* ScWC(311) surface (space group No. 216): r2SCAN surface energy 2.06 J/m2
* SnPo (space group No. 194): r2SCAN+rVV10 volume 34.2 A^3/atom
* 1T-RhTe₂: r2SCAN middle principal plasma frequency normalised by the highest 1, solar absorption efficiency of a flat surface 40 %, quasi-static Q_LSPR (−ε1/ε2) at 1064 nm 0.39, optical reflectance for 1064 nm light 61 %, polarization contrast in reflectance at 1064 nm 19 points
* BaCaSn₆(113) surface (space group No. 123): LDA surface energy 0.56 J/m2
* NOF₃(101) surface (space group No. 14): r2SCAN+rVV10 surface energy 0.10 J/m2
* forsterite (Mg2SiO4) (space group Pnma): HSE06 theoretical min. direct gap 6.78 eV; vs observed: band gap = 8.7 eV (forsterite, 300 K, normal-incidence specular reflectance)
* ScFeC₂ (space group No. 129): r2SCAN max. atomic moment 2.14 μB, magnetisation μ0M 0.00 T, unsigned degree of spin polarisation at EF 0.00 %, energetic preference for ferromagnetism over the lowest-lying alternative ordering -73 meV per magnetic atom
* LiSrPO₄ (space group No. 173): r2SCAN crystal density 3.50 g/cm³, decomposition energy ΔEd (compound minus competing phases) 27 meV per atom, cohesive energy 5.51 eV per atom
* CsNbTe₂ (space group No. 194): HSE06 theoretical energy band gap 0.68 eV
* FeAs₂ (space group No. 58): r2SCAN shear modulus G 127 GPa, Young's modulus E 297 GPa
* MgAl₂SiP₄ (space group No. 121): r2SCAN+rVV10 net spin moment 0.00 μB per atom
* Fe₈Co₇Cu (space group No. 221): phonons alone in PBEsol, with the spins held in order, at 300 K ρph(300 K) 2.93 uOhm cm, electron MFP for e-ph scattering ℓe-ph(300 K) 49.9 nm
* CsNdCuTe₃(152) surface (space group No. 63): r2SCAN+rVV10 surface energy 0.40 J/m2
* Re₇Ir (space group No. 164): r2SCAN crystal density 21.28 g/cm³, decomposition energy ΔEd (compound minus competing phases) 5 meV per atom, cohesive energy 7.60 eV per atom, density of states at the Fermi level 0.72 per eV per atom
* Ag₂InGaTe₄(100) surface (space group No. 82): r2SCAN (remark: perhaps lowered by a distortion) surface energy 0.50 J/m2
* MgAs₂Te₄ (space group No. 166), carriers: holes, per-atom: 0.1: r2SCAN superconducting Tc at 0.1 holes/atom (r2SCAN) 1.1 K, anisotropic Tc at a doping of 0.1 holes per atom (r2SCAN) 1.3 K, EPC constant λ at a p-type doping level of 0.1 holes/atom (r2SCAN) 0.48, ω_log (r2SCAN, 0.1 holes/atom) 9.8 meV
* (C2H6)(CH4)(HCl)2(PCl2F) (space group P-1), (010) surface: r2SCAN+rVV10 surface energy 0.08 J/m2
* Cu₂ZnSiTeS₃ (space group No. 8): strained cells' stresses (r2SCAN) longitudinal (P-wave) modulus fed into AMSET 122 GPa
* CuSbTeSe (space group No. 156): HSE06 theoretical min. direct gap 1.17 eV, crystal density 6.21 g/cm³
* Li₂LaScCd₂Sb₄ (space group No. 164), temperature: 300, bands: hse06: derived from Boltzmann transport at a constant relaxation time (r2SCAN's bands fitted to HSE06's, with spin-orbit coupling), and from Boltzmann transport with scattering in proportion to the density of states (r2SCAN's bands fitted to HSE06's, with spin-orbit coupling) intrinsic (undoped) Seebeck coefficient S at 300 K (consensus of both models) 25 μV/K
* TiTaB₂ (space group No. 26): PBEsol volume 10.7 A^3/atom
* ScHS (space group No. 198): r2SCAN bulk modulus 66 GPa
* Mg3HgCd2Sb12 (space group C2): HSE06 theoretical energy band gap 0.86 eV
* Li₃Ti₄Ni₄In₃Sn (space group No. 160): r2SCAN+rVV10 theoretical energy band gap 0.62 eV
* KNa₅(O₂)₃ (space group No. 38): evGW0 theoretical energy band gap 6.51 eV
* Pt₄InBi₂Te (space group No. 187): r2SCAN crystal density 13.60 g/cm³, decomposition energy ΔEd (compound minus competing phases) 51 meV per atom, cohesive energy 4.35 eV per atom, density of states at the Fermi level 0.45 per eV per atom
* BeSi₃B₂₁As₃ (space group No. 1): r2SCAN+rVV10 bulk modulus 171 GPa
* WZ GaAs, temperature: 300: r2SCAN+rVV10 lattice thermal conductivity along the most conductive direction at 300 K (BTE, r2SCAN) 39.42 W/(m·K), κL (avg., isotopically pure, 300 K, r2SCAN-BTE) 39.68 W/(m·K), τ_4ph⁻¹/τ_tot⁻¹ for heat-carrying modes (r2SCAN-BTE, T = 300 K) 10.6 %, phonon mean free path at 50% cumulative lattice thermal conductivity at 300 K (BTE, r2SCAN) 166.9 nm, κph,a (300 K, r2SCAN BTE) 39.42 W/(m·K), r2SCAN lattice thermal conductivity κL in the b direction at 300 K from the phonon Boltzmann equation 39.42 W/(m·K); vs observed: GaAs (F-43m): thermal conductivity = 46 W/(m K) (high resistivity)
* Li2PdH4 (space group I4/mmm): PBEsol bulk modulus 62 GPa
* Zn₄Te₃Se (space group No. 215), temperature: 300, grain: 50: r2SCAN+rVV10 c-axis lattice thermal conductivity at 300 K from the Boltzmann transport equation with r2SCAN 13.15 W/(m·K), r²SCAN+vdW ratio κph(50 nm grains)/κph(bulk) at 300 K 33 %
* AgCuZnAlS₄ (space group No. 82): r2SCAN+rVV10 crystal density 4.16 g/cm³, decomposition energy ΔEd (compound minus competing phases) 58 meV per atom, cohesive energy 3.84 eV per atom, density of states at the Fermi level 0.50 per eV per atom
* Cu₃AgP₈ (space group No. 4), temperature: 300: Boltzmann equation in the hybrid HSE06 κl,avg (HSE06, T = 300 K) 1.09 W/(m·K), smallest principal value of the HSE06 BTE lattice thermal conductivity tensor at 300 K 0.68 W/(m·K), κL,max/κL,min at 300 K (HSE06, BTE) 2.18, mean relative phonon linewidth at 300 K (HSE06) 3.1 %, coherence fraction κC/κL at 300 K (HSE06, BTE) 18.75 %